First-principles data

compound  space group  case  method  remark  γ_surf [J/m²]
GaAlP2 (gallium aluminum phosphide)  R3m  (11-20) surface plane, 3.9 Å thick layer  PET-OMat-S (machine-learned potential)  -  0.65
tetragonal germanium(IV) oxide (001) surface  -  7.2 Å thick layer  SevenNet-l3i5 (machine-learned potential)  -  1.93
TiNbC2 (titanium niobium carbide)  R-3m  (10-10) surface plane, 3.6 Å thick layer  PBEsol  -  3.14
vacancy-ordered double perovskite cesium hexachlorotellurate(IV)  -  (111) surface plane, 6.0 Å thick layer  PBEsol+D3  doubtful: it includes the strain energy of another functional's geometry  0.17
NaLiSb2Se4 (010) surface  Cm  8.6 Å thick layer  LDA  doubtful: it includes the strain energy of another functional's geometry  0.36
CdZn4Se3Te2  R3m  (11-20) surface, 4.2 Å film  PET-OMAD-S+D3(BJ) (machine-learned potential)  -  0.46
Zr2CN (11-20) surface  R-3m  8.2 Å thick layer  PBE  doubtful: it includes the strain energy of another functional's geometry  2.97
WMoSi4 (tungsten molybdenum silicide)  C2/m  (100) surface plane, 11.7 Å thick layer  LDA  doubtful: it includes the strain energy of another functional's geometry  2.75